crystal & space group & method & remark & result \\
\hline
tetragonal Bi2 O8 Sb1 V1 & #82 & r²SCAN & - & direction-averaged optical dielectric constant 5.899; mean long-wavelength refractive index 2.429; extraordinary minus ordinary refractive index -0.100 \\
Ag2NaIrH6 & Fm-3m & r2SCAN+D3(BJ) & - & direction-averaged optical dielectric constant 5.218; mean long-wavelength refractive index 2.284; extraordinary minus ordinary refractive index 0.000 \\
Sn2GeSSe5 & P3m1 & r²SCAN & doubtful & direction-averaged optical dielectric constant 9.991; mean long-wavelength refractive index 3.161 \\
BaSrICl3 & R3m & PBEsol & - & direction-averaged optical dielectric constant 3.204; mean long-wavelength refractive index 1.790; extraordinary minus ordinary refractive index -0.007 \\